First-principles data

Calculations on monoclinic Sc2TaNbO8 (P2, No. 3) (uniaxial [100] strain of -2.4%) with HSE yield a calculated direct band gap of 5.211 eV.
With GGA-PBE, we obtain for monoclinic InGa5P2As4 (Pm, No. 6) a calculated direct band gap of 0.218 eV.